{"compound": "RbCoCl4", "space_group": "C2/c", "method": "r2SCAN+U+rVV10", "ρ [g cm⁻³]": 3.23}
{"compound": "MgAgLiS2", "space_group": "P2/m", "method": "DFT-PBE", "ρ [g cm⁻³]": 3.25, "E_compound − E_competing phases [meV per atom]": 88, "cohesive energy per atom [eV per atom]": 3.28}